Calculated properties

Formula & Case & Functional & Wiberg bond index between Y and the ligand O atom & Smallest Wiberg bond order among the Y–OH2 bonds & Greatest Y–O$_{w}$ Wiberg index among the water ligands \\
\hline
aqueous species Y(H$_{3}$SiO$_{4}$)(H$_{2}$O)$_{7}$²⁺ & dodecahedral, singlet, ligand bound by 1 O, protonated at O ×3; ligand, in any protonation state: silicate & ωB97M-V/SMD//B3LYP-D4 with no outer waters & 0.58 & 0.28 & 0.31 \\